Within r²SCAN+rVV10, a slab model of the tetragonal ZrO2 (001) surface (P42/nmc, free-standing, 6 cation layers) (both surfaces with 1 × (2 Cl in place of one O) per 26 Å² cell each, indexed to a 3.6 Å × 3.6 Å × 5.2 Å cell) (remark: not checked against measurements; it may have no barrier to the lower form; only metastable; the k-mesh can miss a band edge) is found to have an ionisation energy (mean of both faces) of 8.11 eV, an electron affinity (mean of both faces) of 4.70 eV and a calculated band gap (counting any surface states) of 3.42 eV. Within ωB97M-V//ωB97X-D3(BJ), the gas-phase abstraction Ru(CH3)Cp(CO)2 + H → Ru(CH2)Cp(CO)2 + H2 is found to have a Eckart tunneling factor at the highest transition state (100 °C) of 3.6, a Eckart tunneling factor at the highest transition state (200 °C) of 2.2, a Eckart tunneling factor at the highest transition state (300 °C) of 1.7 and a Eckart tunneling factor at the highest transition state (400 °C) of 1.5. Within PBE0-D3(BJ)//ωB97X-D3(BJ), the Ru(OH)2⁻ + O dissociation channel of electron attachment to an isolated RuO(OH)2 molecule (remark: not checked against measurements; a ground state's spin is unsure) is found to have a thermochemical threshold energy at 0 K of 3.20 eV. W in Im-3m ((112)[-1-11] shear loading, all other σij = 0) was studied in RPBE, where its true shear stress (at 19.2% shear strain) equals 16.5 GPa and its true shear stress (at 21% shear strain) equals 15.9 GPa. Tc on Hf's site in monoclinic HfO2 in P21/c (net spin 0 μB at charge -3 and 1 μB at charge -4, in a metastable form at charge -3) was studied in HSE06 (remark: one charge is never the lowest (negative U); a lower electronic state was found), where its transition level above valence band (-3/-4) equals 3.96 eV and its transition level below conduction band (-3/-4) equals 1.76 eV. Within r²SCAN on r²SCAN+rVV10 geometries, an O atom (bonded to N, and to Mo of the surface) of intact adsorbed N2O on p(2×1)-O/Mo(110) (0.5 ML, threefold hollow) (surface coverage 0.89 nm⁻²) (remark: at best metastable, as a reacted form is lower) is found to have a Bader charge of O (ground state) of -0.54 e, a Bader charge of O (with the core hole, counting its charge) of -0.42 e and an adsorbate's gain of Bader electrons with the core hole (which overstates the charge transfer) of 0.80. Within rev-vdW-DF2, dissociation of adsorbed CH3CH(CH3)NC(CH3)NC(CH2)CH3 into adsorbed CH3C(CH2)NC(CH3)NC(CH3)CH3 and an adsorbed H atom on Ni-terminated δ-Ni2Si(100) (axes b < a < c) (remark: this method missed its lab check) is found to have an activation barrier from the adsorbed reactant of 0.96 eV. Within transition-state theory on r²SCAN+rVV10, an isolated Cu adatom on Ta(110) under 1.5% biaxial tensile strain (remark: not checked against measurements) is found to have a rate per path of hopping in the easiest direction (25 °C) of 2.8e+06 s⁻¹, a rate per path of hopping in the easiest direction (100 °C) of 3.8e+07 s⁻¹, a rate per path of hopping in the easiest direction (250 °C) of 7.2e+08 s⁻¹ and a rate per path of hopping in the easiest direction (400 °C) of 3.7e+09 s⁻¹. Within PBEsol ΔSCF on r²SCAN+rVV10 geometries, a Hf atom (bonded to 4 Cl, and to 3 O of the surface) of intact adsorbed HfCl4 on clean α-Al2O3(0001) (surface coverage 0.73 nm⁻²) (remark: not checked against measurements; at best metastable, as a reacted form is lower; less sure for a transition metal in a compound) is found to have a core-level Hf 4f7/2 binding-energy shift (relative to Hf bonded to 4 Cl in gaseous HfCl4) of -1.49 eV. Within B3LYP-D4/C-PCM with no outer waters, aqueous [PtCl3(OH)]²⁻ (square planar, singlet) is found to have a highest harmonic wavenumber of 3757 cm-1. Within HISS, extra O atom at an interstitial site near the amorphous Al2O3/amorphous InGa3Zn2O8 interface (0.9 Å into the amorphous InGa3Zn2O8 from interface 2, bonded to 1 Al + 1 Ga + 1 O at charge +2, bonded to 1 Ga + 1 In + 1 Zn at charge -2) (remark: one site in one model; includes a wider rearrangement of the stack; the defect moves or rebonds away from this site; not converged with the cell's size; its depth differs with its charge; the same calculation in HSE06 missed its lab check) is found to have an effective correlation energy U (charge 0) of 1.87 eV and an effective correlation energy U (charge -1) of -1.54 eV. Within r²SCAN+rVV10//rev-vdW-DF2, CH2CHC* dissociation to CHCHC* + H* over Si-terminated HfSi(210) (lattice constants b < c < a) (remark: not checked against measurements) is found to have a reaction energy (each species adsorbed separately) of 0.17 eV. A Ga atom (bonded to 4 O; 3.44 Å from the defect) at interstitial H (charge -1; as a hydroxyl; nearest metals Zn at 2.4 Å, Zn at 2.4 Å, Ga at 3.1 Å, In at 3.4 Å and Ga at 3.4 Å) in non-crystalline In–Ga–Zn oxide with [In]:[Ga]:[Zn] = 1:1:4 was studied in r2SCAN (remark: not checked against measurements; a learned potential made the glass; metals trap two of the electrons, and in HSE06 such forms are almost never as stable as charge +1; without the cell's charged background, about 0.2 eV higher per unit of positive charge; with the core hole its sign may differ), where its initial-state Ga 1s binding-energy shift (relative to its element's mean in the defect-free film) equals 0.13 eV and its initial-state Ga 1s binding-energy shift (relative to the same atom without the defect) equals 0.05 eV. Within RPBE, Au in Fm-3m (in tension along [110], other stresses relaxed) (remark: so low a stress is rough, and there may be a later peak) is found to have a true tensile stress (at 1% tensile strain) of 0.41 GPa, a true tensile stress (at 2.5% tensile strain) of 0.76 GPa, a true tensile stress (at 3.8% tensile strain) of 0.89 GPa, a true tensile stress (at 4.4% tensile strain) of 0.90 GPa, a true tensile stress (at 5% tensile strain) of 0.91 GPa and a true tensile stress (at 5.6% tensile strain) of 0.88 GPa. orthorhombic RhSi ((010) surface orientation, in-plane transport direction orthogonal to [100], no grain boundaries, purely diffuse surface scattering) was studied in r²SCAN + a Boltzmann size-effect model (remark: not checked against measurements; its bulk resistivity comes from a calculation that missed its lab check), where its thin-film resistivity at 295 K (5 nm thick) equals 104 μΩ cm, its thin-film resistivity at 295 K (10 nm thick) equals 86.0 μΩ cm and its thin-film resistivity at 295 K (20 nm thick) equals 76.9 μΩ cm. A chromium-on-silicon substitution (CrSi) in 4H-SiC (4H polytype, charge 0, spin 1, on the quasi-cubic site of Si, about C3v symmetry, nucleus: Cr with 4 C at 1.94 to 1.97 Å, part of the defect and with the most spin) was studied in r²SCAN on HSE06 geometries (remark: not checked against measurements), where its quadrupole coupling eQVzz/h of ⁵³Cr equals -3.16 MHz. gaseous GeH3I (name: iodogermane) was studied in ωB97X-D3(BJ), where its Ge-H distance (center to ligand) equals 1.528 Å, its Ge-I distance equals 2.490 Å, its H-Ge-H angle equals 111 degrees and its H-Ge-I angle equals 108 degrees. Within r²SCAN+rVV10, a defect-free freestanding 1H-WS2 monolayer with one Cl atom on it (remark: the atom probably desorbs more easily than it passes) is found to have a zero-point correction to the barrier to pass through the sheet from where it lands of 0.05 eV. Within r2SCAN, the γ-line for a rigid shift of 1/6[11-2] on the (111) plane of InP in F-43m (glide set, p-type, free carriers 2×10²⁰ /cm³) is found to have a slip vector length of 2.412 Å. *HCOOH + *Cl → *HCOO + *HCl on Ir(111) was studied in harmonic transition-state theory on rev-vdW-DF2 (remark: this method missed its lab check on barriers; a lower minimum than the products' lies just after the saddle), where its log10 of the backward rate constant in s⁻¹ (300 °C, per site at unit coverages) equals 13.1. Within r2SCAN, the recoil ejection of F from the surface of silicon (100) (clean p(2×2) asymmetric-dimer starting surface, HF uptake 0.8 nm⁻²) (outermost F atom with 1 F-Si bond to the surface, recoil along the outward surface normal, 1.18 nm² cell, 0 K) (remark: Bader's method divides the host's own bonds unreliably) is found to have a mean Bader charge of the Si bonded to it (before the kick) of 0.84 e. The band of the rock of NH2 bonded to Si (one mode per cell) at the reacting site after the step N-H* + SiMe2(NMe2)2 → N-SiMe2(NMe2)* + HNMe2 on β-Si3N4(0001) functionalized with NH2 at 6.0/nm² and NH at 6.0/nm² (in-plane cell area of 1.5 nm²) was studied in PBEsol (remark: such values missed their lab check in r2SCAN+rVV10; the product may have lower forms), where its harmonic wavenumber equals 878 cm-1. An aluminum-on-germanium substitution (AlGe) in rutile GeO2 (charge 0, spin 1/2, about Cs symmetry, nucleus: O with 3 Ge at 1.86 to 1.92 Å, 2.65 Å from the atom with the most spin, mean of 2 alike) was studied in HSE06, where its principal ¹⁷O hyperfine value (smallest in size) equals 2.23 MHz, its principal ¹⁷O hyperfine value (middle in size) equals 2.57 MHz, its principal ¹⁷O hyperfine value (largest in size) equals -9.85 MHz and its core-polarization part of the isotropic ¹⁷O hyperfine coupling equals 3.03 MHz. A tungsten-on-indium substitution (WIn) in bixbyite In2O3 (In(C2) site, q = +3, without phonon-carrier scattering, n_def = 1e20 cm⁻³) was studied in HSE06 (partly with r²SCAN force constants) + T-matrix and Boltzmann transport (remark: the same calculation in r2SCAN missed its lab check on dopants that give free carriers; the defect's scattering is probably a little low), where its reduction of the lattice thermal conductivity at 300 K equals 21 % and its added thermal resistivity at 300 K equals 21 m K/kW. Within r2SCAN, an O atom (bonded to 1 Ga and 2 Zn; 3.72 Å from the defect) at interstitial H (charge -1; as a hydroxyl; nearest metals Zn at 2.4 Å, Ga at 2.5 Å, Ga at 2.7 Å, Zn at 2.9 Å and Zn at 2.9 Å) in glassy InGaZnO4 (remark: such values missed their lab check; a learned potential made the glass; it may ionize in a larger cell; metals trap two of the electrons, and in HSE06 such forms are almost never as stable as charge +1) is found to have a quadrupole coupling C_Q of ¹⁷O of 4.94 MHz and a field-gradient asymmetry η of 0.38. F on O's site in amorphous In-Ga-Zn oxide (In:Ga:Zn = 3:2:1) (at an O site originally bonded to Ga at 1.85 Å, Ga at 1.97 Å, In at 2.25 Å, In at 2.63 Å, Fermi level at the conduction band minimum, against ½F2 and ½O2) was studied in r2SCAN (remark: a learned potential made the glass; not checked against measurements; one site in one model), where its formation energy (charge +1) equals -0.59 eV. The reaction O-SiMe3* + ZrCl4 → O-ZrCl3* + SiMe3Cl (inhibitor's displacement; following O-H* + SiMe3(NMe2) → O-SiMe3* + HNMe2; the grafted Si is bonded to one O of the surface) on hydroxylated (101) surface of α-cristobalite SiO2, 4.9 OH nm⁻², all single silanols (A = 1.63 nm² per surface cell) was studied in transition-state theory on rev-vdW-DF2//r²SCAN+rVV10 (remark: not checked against measurements; a higher saddle may lie on the way), where its log10 of the rate of crossing the barrier in s⁻¹ (from the gas at 1 Torr, per free site, 100 °C) equals -13.4, its log10 of the rate of crossing the barrier in s⁻¹ (from the gas at 1 Torr, per free site, 200 °C) equals -10.7, its log10 of the rate of crossing the barrier in s⁻¹ (from the gas at 1 Torr, per free site, 300 °C) equals -9.0, its log10 of the rate of crossing the barrier in s⁻¹ (from the gas at 1 Torr, per free site, 400 °C) equals -7.7, its log10 of the rate constant of crossing the barrier in s⁻¹ (from the adsorbed state, 100 °C) equals -11.5 and its log10 of the rate constant of crossing the barrier in s⁻¹ (from the adsorbed state, 200 °C) equals -6.8. Within DD-RSH-CAM, Fe on Sc's site in ScAl7N8 in Cm (an ordered alloy) (remark: this method missed its lab check on levels) is found to have a zero phonon line (hole capture at charge -1) of 4.39 eV, a relaxation energy (hole capture at charge -1) of 0.79 eV, a mean phonon energy (hole capture at charge -1) of 88 meV, a lower bound on the Huang Rhys factor (hole capture at charge -1) of 9.1, a classical barrier to nonradiative capture (hole capture at charge -1) of 4.08 eV and an emission peak if radiative (hole capture at charge -1) of 3.60 eV. an N vacancy near the interface of Si3N4 on polar Al0.25Ga0.75N surfaces (3.9 Å into the Al0.25Ga0.75N from interface 1, the metal face, (0001), of Al0.25Ga0.75N against Si3N4, total charge +2, reaction: H in the N vacancy → the vacancy + H on a nearby anion) was studied in r²SCAN + harmonic transition-state theory (remark: one path at one site in one model; only H's modes are counted; no tunnelling; not checked against measurements), where its kinetic isotope effect on the forward rate, hydrogen over deuterium (at 125 °C) equals 1.3 and its kinetic isotope effect on the forward rate, hydrogen over deuterium (at 400 °C) equals 1.4. Within PBEsol (partly with r²SCAN force constants) + T-matrix and Boltzmann transport, a selenium-on-nitrogen substitution (SeN) in AlN (-1 charge state, 1 × 10²⁰ defects per cm³, at 300 K within the relaxation time approximation, excluding scattering by free carriers) (remark: the same calculation in r2SCAN missed its lab check on dopants that give free carriers; the defect's scattering is probably a little low) is found to have a phonon frequency (below which 50% of the heat is carried) of 2.8 THz and a phonon mean free path (below which 50% of the heat is carried) of 350 nm. the fourth transition state in the aqueous cleavage of the Si-N bond of Si(NHSiH3)(NH2)2-NHSiH3 (a cluster model of silicon nitride) by water (3 further explicit waters, in pure water, associative path; at this point: Si-N breaks) was studied in B3LYP-D4/C-PCM, where its Si-N distance (bond to the leaving group) equals 2.399 Å and its magnitude of the imaginary frequency equals 128 cm-1. the gas-phase silylation WH2Cp2 + SiH4 → WH(SiH3)Cp2 + H2 was studied in transition-state theory with Eckart tunneling on ωB97M-V//ωB97X-D3(BJ) (remark: not checked against measurements), where its log10 of the reaction probability per collision (100 °C, high-pressure limit) equals -34.1, its log10 of the reaction probability per collision (200 °C, high-pressure limit) equals -27.9, its log10 of the reaction probability per collision (300 °C, high-pressure limit) equals -23.9 and its log10 of the reaction probability per collision (400 °C, high-pressure limit) equals -21.0.